DFT results

According to one-shot HSE06 on r²SCAN+rVV10 orbitals and geometries, a freestanding HfO₂ membrane with (010) faces and 6 cation layers, derived from the polar oIII polymorph (Pca2_1) (polar along c, 1 × (2 N in place of 3 O) on each face of the 26 Å² cell) (remark: not checked against measurements) has a surface energy per unit area (mean of both faces, relative to the crystal and free NH3 and H2O at 0 K) of 4.7 J m⁻², a relative energy ΔE with the bulk m-phase (P21/c) and isolated NH₃ and H₂O at 0 K as reference states of 1359.0 meV per cation, a bulk energy difference ΔE, parent phase minus monoclinic (P21/c) phase of 71.9 meV per cation, a reaction energy ΔE of the bare slab with NH₃, giving off H₂O, per 3 O removed and 2 N incorporated (ΔE < 0 favourable) of 4.546 eV and a change in ionization potential relative to the bare film (from the bulk VBM, averaged over both surfaces) of -0.29 eV.
According to one-shot HSE06 on r²SCAN+rVV10 orbitals and geometries, a free-standing (001) film of 6 cation layers cut from monoclinic (P21/c) Hf0.5Zr0.5O2 (Hf and Zr in alternate planes, at -3% biaxial strain, bare) (remark: not checked against measurements) has a surface energy per unit area (mean of both faces, relative to the equally strained crystal) of 1.4 J m⁻², an energy with respect to strain-free monoclinic bulk (P21/c) of 442.3 meV per cation and a total energy of the uncleaved crystal at matching strain relative to that of undeformed monoclinic bulk (space group P21/c) of 79.4 meV per cation.